Computed values

formula	symmetry	system	method	remark	result
ITeY	P4/nmm, No. 129	-	vdW-DF2	-	computed energy gap 0.95 eV
Na2CuAs	Cmcm	-	LDA	-	computed minimum direct band gap 0.672 eV
Cs₂P₂Pt	Cmcm, No. 63	-	r2SCAN	-	CBM effective mass 0.67 m₀
F₂INbO₄	P1, No. 1	-	HSE06+D3(BJ)	-	bulk modulus 24 GPa
BrHILa	R3m, No. 160	at 2 GPa	HSE06+D3	-	(V − V0)/V0 -8.466 %
Al5AsSb4	R3m	-	SCAN	-	computed minimum direct band gap 0.701 eV
Cs₄IP	R-3m, No. 166	-	PBEsol	-	lowest ω_opt(Γ) (< 0 if imaginary) 25.59 cm^-1
Al₃Ru₄Sn	Im-3m, No. 229	-	SCAN	doubtful: it includes the strain energy of another functional's geometry	energy of mixing ΔE_mix (reference states: RuAl and RuSn, both in space group Pm-3m) -2.088 meV atom⁻¹